compound & space group & system & functional & remark & result \\
\hline
La$_{2}$NCl & No. 166 & - & DFT (PBEsol) & - & V/N 21.0 Å³ per atom \\
TmBi$_{2}$O$_{4}$Br & No. 123 & (001) plane strained biaxially by +1.5%, remaining dimensions unchanged & HISS & - & largest single-site spin moment (m$_{max}$) 1.978 Bohr magnetons \\
AgInC4N4 & P-43m & at 6 GPa & r2SCAN meta-GGA & - & calculated energy band gap 4.34 eV \\
ordered BaMg$_{0.5}$Cd$_{1.5}$Ge$_{2}$ & No. 21 & ε$_{biax}$ = -1% in the (001) plane & PBEsol+D3(BJ) & doubtful & density of states within about 0.2 eV of the Fermi energy 0.333 states/eV per atom \\
W3VC4 & Amm2 & - & r2SCAN meta-GGA & - & electrical resistivity at 300 K 25.7 uOhm cm \\
V$_{5}$Cu & No. 65 & - & HISS & - & min. optical phonon freq. at Γ (imag. as negative) 73.69 1/cm \\
LaYRu$_{2}$Co$_{2}$B$_{4}$ & No. 21 & +1.5% [100] uniaxial strain & r2SCAN meta-GGA & - & density of states within about 0.2 eV of the Fermi energy 0.234 states/eV per atom; E(ε) − E(0) 2.877 meV/atom; uniaxial stress σ (positive in tension) 4.457 GPa \\
CuBC4N4 & P-43m & -1.2% biaxial strain in the (111) plane & HISS & - & calculated lowest direct bandgap 5.617 eV \\
PdPt2TeS5 & Cm & - & r²SCAN+D3(BJ) & - & V/N 19.7 Å³ per atom \\
InAl3N4 & Amm2 & - & HSE12 & - & calculated lowest direct bandgap 3.564 eV \\
KCa$_{2}$TaO$_{5}$ & No. 71 & - & DFT-LDA & - & average electron effective mass 1.10 m_e \\
CaHfAu$_{2}$ & No. 123 & - & PET-OMat-S (machine-learned potential) & - & V/N 22.1 Å³ per atom \\
Sr$_{2}$CAs$_{2}$ClBr & No. 8 & - & DFT (PBEsol) & without LO-TO splitting & highest-frequency Γ mode without LO–TO splitting 1095 1/cm \\
Rb$_{2}$TlKH$_{4}$ & No. 65 & - & revPBE0 & - & min. optical phonon freq. at Γ (imag. as negative) -220.5 1/cm \\
TaNiGa & No. 216 & ε$_{biax}$ = +2% in the (001) plane & DFT (PBEsol) & - & min. optical phonon freq. at Γ (imag. as negative) 186.3 1/cm \\
BaGeAs & No. 187 & - & r²SCAN-L & - & V/N 29.1 Å³ per atom \\
TiNbRu$_{4}$Al$_{2}$ & No. 25 & - & GAM & - & calculated energy band gap 0.00 eV \\
VGaF6 & R-3 & on the lattice of NiGaF6 & SCAN+rVV10 & - & calculated energy band gap 1.41 eV \\
L12 Al$_{3}$Y & - & - & r2SCAN meta-GGA & - & min. optical phonon freq. at Γ (imag. as negative) 178.6 1/cm; dimensionless electron–phonon coupling λ$_{el}$-ph 0.252; mean free path of electrons at room temperature 18.55 nm \\
Sc$_{3}$Ru$_{2}$Ir & No. 123 & - & r²SCAN+rVV10 & - & V/N 16.2 Å³ per atom \\
Mg$_{2}$CuIn & No. 65 & - & r2SCAN meta-GGA & - & volumetric mass density 4.978 g/cm3; mean nearest-neighbour (NN) spacing 2.925 Å; a-axis lattice constant 6.109 Å; unit-cell parameter b 7.390 Å; c 3.354 Å; average distance from the Cu site to its 14 nearest neighbors 3.115 Å \\
LiO & No. 189 & +1% [1$\bar{1}$00] uniaxial strain & DFT-LDA & - & E(ε) − E(0) 0.344 meV/atom; uniaxial stress σ (positive in tension) 1.647 GPa \\
Ta2Cr3Mn & R-3m & - & r²SCAN+rVV10 & - & heat of formation 0.04 eV/atom \\
VZn2Ga & P4/mmm & - & DFT (PBEsol) & - & density of states within about 0.2 eV of the Fermi energy 0.323 states/eV per atom; Fermi velocity averaged over the Fermi surface 4.540 10⁵ m/s; Hill shear modulus 84.20 GPa; VRH-averaged elastic modulus E 209.7 GPa; elastic stiffness constant C$_{11}$ 234.8 GPa; elastic stiffness constant C$_{12}$ 94.87 GPa \\
Ag$_6$Au$_2$Te$_3$Se & R3 & - & r²SCAN+D4 & doubtful: it includes the strain energy of another functional's geometry & enthalpy of mixing ΔH$_{mix}$ from the R32 end members Ag$_{3}$AuSe$_{2}$ and Ag$_{3}$AuTe$_{2}$ 0.924 meV/atom \\
ordered Ba$_{0.5}$Ca$_{0.5}$WO$_{4}$ & No. 82 & - & r2SCAN meta-GGA & - & average ε$_{∞}$ 3.417; direction-averaged n(0) 1.848; double refraction (n$_{e}$ − n$_{o}$) 0.002 \\
VW & No. 227 & - & optPBE-vdW & - & density of states within about 0.2 eV of the Fermi energy 0.939 states/eV per atom; Fermi velocity averaged over the Fermi surface 4.982 10⁵ m/s \\
ordered CsSr$_{0.5}$Ca$_{0.5}$IBr$_{2}$ & No. 139 & - & vdW-DF-cx & - & heat of formation -2.40 eV/atom \\
BaSrLuAsO$_{6}$ & No. 216 & - & AM05 & - & V/N 13.2 Å³ per atom \\
Zn3AsI3 & Pm & - & DFT (PBEsol) & - & heat of formation -0.53 eV/atom \\
FeNiCu$_{2}$ & No. 99 & - & DFT (PBEsol) & - & V/N 11.0 Å³ per atom \\
GaAlB$_{3}$N$_{5}$ & No. 160 & 10 GPa & HSE06 hybrid DFT & - & V/N 7.5 Å³ per atom \\